Calculated properties

PBE0-D3(BJ)//ωB97X-D3(BJ) predicts that the ionizing electron–molecule collision e + Co(SiH<sub>3</sub>) → SiH<sub>3</sub> + Co⁺ + 2e in the gas phase (remark: not checked against measurements) has a thermochemical threshold at 0 K of 10.01 eV.

HSE06 on r2SCAN geometries predicts that an O atom (bonded to 2 In and 1 Zn; to 2 In, 1 Ga and 1 Zn without the defect; 1.92 Å from the defect) at interstitial H (charge +1; as a hydroxyl; nearest metals Ga at 2.3 Å, Zn at 2.4 Å, Zn at 2.6 Å, In at 2.8 Å and In at 2.8 Å) in amorphous form of InGaZnO<sub>4</sub> (remark: such values missed their lab check; a learned potential made the glass; includes a lasting rearrangement of the glass) has a ¹⁷O C_Q of 5.28 MHz.

PBE0-D3(BJ)//ωB97X-D3(BJ) gives the gas-phase dissociative electron attachment e⁻ + SiH3(SiMe3) → SiH3⁻ + SiMe3 (remark: not checked against measurements) a thermochemical threshold at 0 K of 1.93 eV.

HSE06 on r2SCAN+rVV10 geometries gives the noncentrosymmetric orthorhombic Pca2₁ polymorph of Hf<sub>0.75</sub>Zr<sub>0.25</sub>O<sub>2</sub> (stress-free, one quasi-random Hf24Zr8O64 cell, uniform polarization reversal with the polar and spacer layers swapping roles) (remark: not checked against measurements; may be too low, as this method's own top may lie elsewhere; another path to the same state is lower) a transition-state energy for polarization switching, relative to the initial polar state of 49.2 meV per formula unit.

r2SCAN ΔSCF on r2SCAN+rVV10 geometries predicts that a C atom (bonded to 2 H, N and C; one of 4 alike) of intact adsorbed Zr(NEtMe)4 on bare MgO(100) (coverage 0.71 per nm²) (remark: its lab check passed, but had no case like this) has an E<sub>B</sub>(C 1s) (adsorbate-free surface E<sub>vac</sub> = 0, calibrated to one experimental line) of 290.12 eV.

ωB97X-D3(BJ) gives gaseous HfMe(OMe) (name: methoxo(methyl)hafnium) a Hf Hirshfeld charge of 0.43 e, a Hirshfeld charge of the methyl ligand of -0.24 e and a methoxo ligand charge (Hirshfeld) of -0.19 e.

optB88-vdW//rev-vdW-DF2 gives HI adsorbed at the (011) face of IrSi with Si termination (axis convention b < a < c) (remark: the same calculation in rev-vdW-DF2 missed its lab check on binding energies; some starts fell apart, so it may be short-lived) an adsorption Gibbs free energy ΔG<sub>ads</sub>(T, p) at T = 200 °C and p = 10 Pa, harmonic approximation of 0.62 eV, an adsorption Gibbs free energy ΔG<sub>ads</sub>(T, p) at T = 300 °C and p = 10 Pa, harmonic approximation of 0.83 eV and an adsorption Gibbs free energy ΔG<sub>ads</sub>(T, p) at T = 400 °C and p = 10 Pa, harmonic approximation of 1.04 eV.

PBEsol on r2SCAN geometries gives the coherent twin boundary on (111) in AlSb (F-43m) (a rotation twin, with 10×10²⁰ free electrons per cm³) (remark: not checked against measurements) a fault energy per unit area of 6.4 mJ/m².

transition-state theory on HSE06-D3(BJ)//r2SCAN+rVV10 gives the reaction [C2H2N3]* + MoCl5 → Cl* + [C2H2N3]MoCl4 at a full inhibitor layer of 1,2,4-triazole (bound by triazole + OH* → C2H2N3* + H2O; 3.4 per nm²) on amorphous SiO2 with 4.1 OH per nm² (1.45 nm² cell, gas at 10 Pa) (remark: not checked against measurements; one patch of a glass that a learned potential made; the slab has a lower form; with estimated vibrations) an Arrhenius activation energy at 400 °C, relative to the adsorbed state of 1.32 eV, a log k (base 10, k in s⁻¹) for the surface reaction from the adsorbed state at 400 °C of 3.4, a common logarithm of the rate coefficient for the reverse process (per second) at 400 °C of 10.1 and a log10 of the reaction probability per impingement at T = 400 °C of -4.4.

rev-vdW-DF2 gives adsorbed cyclo-CH<sub>2</sub>CH<sub>2</sub>CH<sub>2</sub>CH<sub>2</sub>CH<sub>2</sub>CH on the (0001) surface of ruthenium (remark: this method missed its lab check) a formation energy with CH<sub>4</sub>(g) and H<sub>2</sub>(g) as reference states of 3.60 eV.

hybrid DFT (HSE06) predicts that a vacancy of W in free-standing monolayer WSSe (Janus 2H) (remark: the spin is unsure; may be a broken-symmetry spin state; such sites, shapes and spins missed their lab check) has a total magnetic moment (spin only) in charge state -2 of 0.0 Bohr magnetons.

rev-vdW-DF2 predicts that the bond scission of adsorbed CH<sub>2</sub>CHCHCCH<sub>2</sub> that gives CH<sub>2</sub>CCHCCH<sub>2</sub>* and H* on molybdenum (111) (remark: this method missed its lab check) has an activation barrier relative to the adsorbed reactant of 0.48 eV and a saddle-point energy with respect to the gaseous reactant of -3.16 eV.

DFT (r2SCAN) predicts that interstitial Cr in β-Si3N4 (P63/m) (remark: this charge state isn't settled) has a nearest-neighbour distance d<sub>NN</sub> of Cr (neighbour: N), charge -1 of 2.16 Å and a nearest-neighbour distance d<sub>NN</sub> of Cr (neighbour: N), charge -3 of 2.07 Å.

hybrid DFT (HSE06) gives Y replacing Al in amorphous Al<sub>2</sub>O<sub>3</sub> between molybdenum (110) electrodes (2.7 Å from the electrode's outer plane at interface 1, at a site bonded to 4 O, 8.9×10¹³ per cm²) (remark: one site in one model; includes a wider rearrangement of the stack; a hybrid's energy for a metal is a doubtful reference; not checked against measurements) a formation energy at the electrode's Fermi level (against hcp Y and fcc Al) of -1.27 eV.

HSE06 on r2SCAN+rVV10 geometries gives tetragonal P42/nmc Hf<sub>0.5</sub>Zr<sub>0.5</sub>O<sub>2</sub> with Ca substituting 3.12% of the cation sites and charge-compensating vacancies on 1.56% of the O sites (clamped to the polar phase's (111) plane at 0% biaxial strain, in its own lowest orientation, one quasi-random Zr16Hf15CaO63 cell) (remark: not checked against measurements) a highest occupied energy level vs. that of the ferroelectric Pca2_1 film, aligned on the anions of -0.07 eV and a conduction-band offset relative to the polar Pca21 film (anion-aligned) of 0.46 eV.

hybrid DFT (HSE06) gives P-doped Janus 2H-MoSSe monolayer, P on the S sublattice, free-standing (remark: such values missed their lab check) a (+/0) charge transition level above the VBM of -0.21 eV, a (+/0) charge transition level below the CBM of 2.32 eV, a vacuum-referenced (+1/0) charge transition level of -6.28 eV, a (0/−) charge transition level above the VBM of 0.87 eV, a (0/−) charge transition level below the CBM of 1.23 eV and a vacuum-referenced (0/-1) charge transition level of -5.20 eV.

r2SCAN on HSE06 geometries gives B on Si's site next to a vacancy of O in Si2N2O (Cmc21) (charge 0, spin 1/2, about C1 symmetry, nucleus: N with 3 Si at 1.72 to 1.73 Å, 1.73 Å from the atom with the most spin) (remark: in a test radical the isotropic part was over 25% off the all-electron value) an a<sub>iso</sub>(¹⁴N) of 24.5 MHz and a nitrogen-14 anisotropic hyperfine parameter (A∥ − a)/2 of 3.58 MHz.

harmonic transition-state theory on optB88-vdW//rev-vdW-DF2 gives the splitting of cyclo[CH(SiI)CHCHCHCH] into cyclo[CH(Si)CHCHCHCH] and atomic iodine on silicon-terminated PtSi(011) (all species adsorbed, axes b < a < c) (remark: the same calculation in rev-vdW-DF2 missed its lab check on barriers; the saddle has no imaginary mode on a rigid slab) a base-10 logarithm of the forward reaction rate constant in s⁻¹ at 200 °C of 7.2, a base-10 logarithm of the forward reaction rate constant in s⁻¹ at 300 °C of 8.1, a base-10 logarithm of the forward reaction rate constant in s⁻¹ at 400 °C of 8.8 and a log10(k<sub>rev</sub>/s⁻¹) at 300 °C, per site at unit coverages of 7.0.

r2SCAN-D4/SMD//B3LYP-D4 with no outer waters gives the aqueous conversion of [Ag(C6H5N3)(H2O)3]⁺ (roughly tetrahedral, singlet, ligand bound by 1 ring N, protonated at ring N) to [Ag(C6H5N3)(H2O)]⁺ (linear, singlet, ligand bound by 1 ring N, protonated at ring N) (balanced by liquid water; ligand, in any protonation state: benzotriazole) (remark: not checked against measurements; a structure keeps a stray imaginary mode) a standard Gibbs energy change at 25 °C of -24.3 kJ/mol.

LDA on PBEsol geometries gives randomly distributed H interstitials in cubic CoSi<sub>2</sub> (cobalt disilicide) (Fm-3m, No. 225) (5.8 per 100 lattice sites) a Fermi-level DOS per atom of 0.27 states/(eV atom).

DFT (r2SCAN) gives an O atom (bonded to 1 In and 2 Ga; 2.79 Å from the defect) at an O vacancy holding one H (charge +1; as H on metal; the missing O was bonded to 1 Ga and 2 Zn; nearest metals Ga at 1.8 Å, Zn at 2.0 Å, Zn at 2.5 Å, Zn at 3.5 Å and Zn at 3.7 Å) in amorphous In-Ga-Zn-O (In:Ga:Zn = 1:1:2) (remark: such values missed their lab check; a learned potential made the glass) a ¹⁷O C_Q of 5.95 MHz and an electric-field-gradient (EFG) asymmetry η of 0.65.

rev-vdW-DF2 predicts that an isolated Mo atom on a single WS<sub>2</sub> layer (unreacted with the surface) (remark: the same calculation in r2SCAN+rVV10 missed its lab check) has a −E<sub>ads</sub>, relative to the free atom (positive for stable adsorption) of 1.01 eV.

DFT (r2SCAN) gives an O atom (bonded to 3 Ga; 3.82 Å from the defect) at interstitial H (charge +1; as a hydroxyl; nearest metals Ga at 2.5 Å, Ga at 2.6 Å, Ga at 2.9 Å, Ga at 3.0 Å and Ga at 3.3 Å) in amorphous form of Ga<sub>2</sub>O<sub>3</sub> (remark: such values missed their lab check; a learned potential made the glass) a ¹⁷O C_Q of 5.55 MHz and an electric-field-gradient (EFG) asymmetry η of 0.49.

r2SCAN+rVV10 on r2SCAN geometries gives interstitial Ge in amorphous SiO<sub>2</sub> (charge 0, mean over cells' lowest sites) (remark: not checked against measurements; a learned potential made the glass) an incorporation energy with respect to bulk Ge of 2.56 eV and an E<sub>sol</sub> (ref. free Ge atom) of -1.50 eV.